Calculated properties

Formula  Space group  Case  Functional  Remark  Result
Y<sub>27</sub>CN<sub>26</sub>  Fm-3m  -  r²SCANh  the magnetic order is undecided  maximum local magnetic moment 0.31 μB; magnetization 0.01 T
Li<sub>2</sub>Ag<sub>5</sub>Cd  Pbam  -  DFT-r2SCAN  -  total magnetic moment per atom 0.00 μB per atom
Ag<sub>2</sub>CdSnTe<sub>3</sub>S  Cm  O at an interstitial site  the study of a defect (r²SCAN+rVV10, against HSE06's band edges)  -  E<sub>form</sub> (mid-gap Fermi level, growth conditions favoring the defect) 1.62 eV; formation energy of the interstitial with the Fermi level at midgap, referenced to the pure element -0.95 eV
ZnGaGeAs3  P2221  -  DFT-r2SCAN  -  E<sub>f</sub> -0.30 eV per atom
TaRhAl  Pnma  -  r²SCAN, from the Fermi surface  -  ⟨ω<sub>p</sub>⟩ 2.94 eV
Ag<sub>2</sub>InBSe<sub>4</sub>  I-4  Mg at an interstitial site  r²SCAN, against HSE06's band edges  -  donor CTL below the CB minimum 0.60 eV; deepest defect level measured from the nearest band edge 0.60 eV
Mg<sub>2</sub>Ga<sub>2</sub>Se<sub>3</sub>S<sub>2</sub>  P-3m1  -  DFT-r2SCAN  -  ε<sub>∞</sub> (r2SCAN) 5.84
Cs<sub>2</sub>Pd<sub>2</sub>Sb  R-3m  -  r²SCAN+rVV10  the magnetic order is undecided  maximum local magnetic moment 0.02 μB; magnetization 0.02 T; absolute value of the spin polarization at E<sub>F</sub> 3 %